Crystal; Symmetry; Theory; Remark; Piezoelectric constant e15 [C/m²]; Piezoelectric constant e24 [C/m²]; Piezoelectric constant e31 [C/m²]; Piezoelectric constant e32 [C/m²]; Piezoelectric constant e33 [C/m²]
ordered Cd0.5Zn0.5S; Pna2_1; r2SCAN; signs depend on the cell's orientation; 0.18; 0.17; 0.21; 0.23; -0.35